First-principles data

At the DFT (r2SCAN) level, manganese cobalt phosphide (MnCo3P4) in Pm shows a magnetic moment on the manganese atom of 1.04 μ_B.
According to r2SCAN+U, silver nickel scandium fluoride (AgNiScF6) in P-31c has a magnetic moment on the nickel atom of 1.75 μ_B.
According to r2SCAN+rVV10, C20H14MnO10 in P-1 has a magnetic moment on the manganese atom of 4.14 μ_B.
At the r2SCAN+rVV10 level, cesium plutonium chloride (Cs3Pu2Cl7) in I4/mmm shows a magnetic moment on the plutonium atom of 5.34 μ_B.
At the r2SCAN+U level, orthorhombic EuCrO3 shows a magnetic moment on the europium atom of 6.07 μ_B.
According to DFT (r2SCAN), ZrCoIrSn in F-43m has a magnetic moment on the cobalt atom of 1.74 μ_B and a magnetic moment on the iridium atom of 0.27 μ_B.
At the DFT (r2SCAN) level, cadmium technetium fluoride (CdTcF6) in R-3 shows a magnetic moment on the technetium atom of 1.74 μ_B and a magnetic moment on the fluorine atom of 0.06 μ_B.
At the DFT (r2SCAN) level, V5Se4S4 in C2/m shows a magnetic moment on the sulfur atom of -0.09 μ_B.
According to r2SCAN+U, RbKUBr6 in P-31c has a magnetic moment on the uranium atom of 1.96 μ_B.
According to DFT (r2SCAN), the Y-Co-Ni compound Y6CoNi in Pmc2_1 has a magnetic moment on the cobalt atom of 0.43 μ_B and a magnetic moment on the nickel atom of 0.09 μ_B.
At the DFT (r2SCAN) level, the V-Fe-Ru compound V3FeRu in C2/m shows a magnetic moment on the iron atom of 2.54 μ_B and a magnetic moment on the ruthenium atom of 0.24 μ_B.
According to DFT (r2SCAN), copper gold fluoride (CuAuF6) in P2_1/c has a magnetic moment on the copper atom of 0.94 μ_B and a magnetic moment on the gold atom of -0.70 μ_B.
According to DFT (r2SCAN), Cs3Sr(BO3)2 in P-3m1 has a magnetic moment on the oxygen atom of 0.11 μ_B.
According to DFT (r2SCAN), the Hf-Ni-Cu compound Hf2Ni9Cu in P4/mmm has a magnetic moment on the hafnium atom of -0.03 μ_B and a magnetic moment on the copper atom of 0.06 μ_B.
At the DFT (r2SCAN) level, Ca5Ga2Bi in I4/mcm shows a magnetic moment on the gallium atom of 0.08 μ_B and a magnetic moment on the bismuth atom of 0.04 μ_B.
At the r2SCAN+rVV10 level, the Ba-Ni-Cu compound Ba8NiCu2 in C2/m shows a magnetic moment on the nickel atom of 0.05 μ_B.
At the DFT (r2SCAN) level, the Nb-Mn-Rh compound NbMn3Rh4 in P4/mmm shows a magnetic moment on the niobium atom of -0.10 μ_B and a magnetic moment on the rhodium atom of 0.58 μ_B.
According to r2SCAN+U+rVV10, tin vanadium iodide (Sn2VI6) in C2/m has a magnetic moment on the vanadium atom of 2.71 μ_B.
According to r2SCAN+rVV10, potassium lanthanum uranium sulfide (K2LaUS4) in P2/m has a magnetic moment on the lanthanum atom of 0.04 μ_B and a magnetic moment on the uranium atom of 2.58 μ_B.
According to r2SCAN+U+rVV10, potassium manganese gold bromide (K2MnAuBr6) in I4/m has a magnetic moment on the manganese atom of 4.39 μ_B and a magnetic moment on the gold atom of -0.33 μ_B.
At the r2SCAN+U level, Mn3WO6 in R3 shows a magnetic moment on the tungsten atom of 0.10 μ_B.
According to DFT (r2SCAN), silver vanadium selenide (AgV4Se8) in F-43m has a magnetic moment on the vanadium atom of 1.56 μ_B.
According to r2SCAN+rVV10, CrTi2S6 in C2/m has a magnetic moment on the chromium atom of 2.45 μ_B and a magnetic moment on the titanium atom of 0.06 μ_B.
At the DFT (r2SCAN) level, Fe5B2P in I4/mcm shows a magnetic moment on the boron atom of -0.09 μ_B and a magnetic moment on the phosphorus atom of -0.05 μ_B.